When the etch step (*O)SiCl3 + HCl(g) → *OH + SiCl4(g) (HCl breaking the last Si-O back bond; once the site has reacted with 2 HCl) on SiO₂(101) (α-cristobalite, 4.9 Cl/nm²) (simulation box with 1.63 nm² in-plane area) is calculated with r2SCAN+rVV10, the length of the new O-H bond in the product is 0.97 Å.